Simulation summary

| formula | space group | functional | formation energy [eV/atom] |
|---|---|---|---|
| CuMg30InV16O72 | P3 | r²SCAN | -2.7 |